[r2SCAN meta-GGA] SiO2 in P41212, low cristobalite, [110] uniaxial tensile loading, transverse and shear stresses relaxed (remark: the structure may change to another form before the highest stress; on a k-mesh that may miss the band edges; past the first instability in r2SCAN): calculated E_g at 52.5% strain in tension = 0.37 eV, calculated E_g at 53.8% strain in tension = 0.16 eV
[rev-vdW-DF2] isolated Ta atom on a graphene sheet under 3% in-plane biaxial tensile strain (remark: the same calculation in r2SCAN+rVV10 missed its lab check on metal adatoms; a closer site of lower spin may have been missed): adatom adsorption energy E_ads (gas-phase atom as zero, negative if bound) = -2.022 eV